First-principles data

Os on Zn's site in wurtzite ZnO (P63mc) (charge +3, spin 1/2, about Cs symmetry, nucleus: Zn with 3 O at 1.89 to 1.97 Å, 3.11 Å from the atom with the most spin) was studied in PBEsol on HSE06 geometries (remark: the isotropic part lacks core polarization), where its isotropic part of the zinc-67 hyperfine coupling equals 19.3 MHz and its Zn-67 anisotropic HFCC A_dip (A∥ = A_iso + 2A_dip) equals 0.63 MHz.